DFT results

Ag4Cu in P4/nmm, (100) surface, 11.4 Å film by r²SCAN -> electronic DOS in a window of about ±0.2 eV centered on the Fermi energy 0.298 states/eV per atom
SnGe3O8 in P2/m, Se_O center (site 3 of 4), sublattice concentration 1/32 by r2SCAN+D3(BJ)-ATM -> ΔE_sub 6.28 eV
hexagonal YGaO3 in P63cm, Ti substituting for Y (site 1 of 2), 1 in 6 by r²SCAN -> lattice parameter along the a axis 5.981 angstrom, lattice constant c 11.57 angstrom, mean distance between the dopant and its 7 nearest neighbours 2.155 angstrom, relative variation of the volume per atom -2.759 %
triclinic CaGe2O5, B_Ge center (site 1 of 3), sublattice concentration 1/8 by r²SCAN -> total spin moment per cell 1 μB, maximum atom-resolved spin moment 0.514 μB
dhcp iron monohydride, Co_Fe center (site 1 of 2), 6.25% Co doping by r²SCAN -> lattice parameter along the a axis 2.636 angstrom, lattice constant c 9.000 angstrom, mean distance between the dopant and its 6 nearest neighbours 1.741 angstrom, relative variation of the volume per atom -0.846 %
Sr3NbTi2O9 in P-3m1 by PBEsol -> electronic DOS in a window of about ±0.4 eV centered on the Fermi energy 0.185 states/eV per atom
gamma-gallium(II) selenide, Na_Ga center (site 1 of 2), sublattice concentration 1/14 by r2SCAN+D3(BJ) -> lattice parameter along the a axis 3.801 angstrom, lattice constant c 23.39 angstrom, mean distance between the dopant and its 4 nearest neighbours 2.993 angstrom, relative variation of the volume per atom -0.600 %
Sr2Pd4Ga3Al in P-4m2, neutral Sr vacancy, 40-atom cell, from the pure elements by MS-B86bl (remark: doubtful: it includes the strain energy of another functional's geometry) -> formation energy E_f 3.06 eV
MnN (manganese mononitride) in I4/mmm, Au_Mn center, sublattice concentration 1/16 by PBEsol+DMFT -> largest lasting magnetic moment of any d shell in the paramagnetic regime 3.566 μB, maximum equal-time d-shell moment 3.765 μB
zinc silicate-II, substitutional vanadium on the Si site, sublattice concentration 1/4 by DD-r2SCANH -> computed E_LUMO − E_HOMO 4.690 eV, total spin moment per cell 1 μB, maximum atom-resolved spin moment 0.831 μB
Ru3P2 in P-3m1, Ru_P[0] center, 30-atom supercell, P-rich conditions by r²SCAN -> formation energy E_f 4.85 eV
MgOsO4 in P2/c by MACE-MPA-0 (machine-learned potential) -> atomic volume 11.2 A^3/atom
CsYHgSe3 in Cmcm, (1 1 0) slab, 4.1 Å thick layer by HSE06 -> computed electronic band gap 2.67 eV; vs experiment: bulk CsYHgSe3 (orthorhombic, Cmcm): band gap 2.54 eV (single crystal, (001) face, measured on (001) crystal face)
Na2UO3 in C2/m, (010) surface, 5.1 Å film by HSE06 -> magnetization M 0.33 μB per atom
Mg4Au5Cu in P4/mmm, Mn substituting for Mg (14-fold site), 12.5% Mn by r²SCAN (remark: doubtful: the k-mesh, or the interpolation on it, may be too coarse) -> lattice parameter along the a axis 3.270 angstrom, lattice constant c 15.66 angstrom
TaNiCu in P-6m2, (11-20) slab, 8.3 Å thick layer by r²SCAN -> average nearest-neighbour interatomic distance 2.472 angstrom, film thickness t from the outermost nuclear positions 6.498 angstrom, smallest interatomic separation 2.357 angstrom